## amorphous InGaZnO₄ (a-InGaZnO₄), In atom (bonded to 5 O and 1 H; to 6 O without the defect; 2.07 Å from the defect) at an O vacancy holding one H (charge +1; as H on metal; the missing O was bonded to 1 In and 3 Zn; nearest metals Zn at 1.8 Å, Zn at 2.0 Å, In at 2.2 Å, Zn at 2.6 Å and Ga at 3.3 Å)
HSE06 on r²SCAN geometries results
remark: such values missed their lab check, which had only other elements; a learned potential made the glass
indium-115 quadrupolar coupling C_Q: 181 MHz